When partially F-substituted Ge(100)-(2×1):Cl (one Cl per dimer atom, 6.3 Cl nm⁻² exchanged for F) (1.28 nm² cell) is calculated with r²SCAN+rVV10 (remark: from a provisional projection), the mean F-Ge ICOHP (added F bonded to 1 Ge) is -7.13 eV and the mean F-Ge bond order ICOBI (added F bonded to 1 Ge) is 0.70.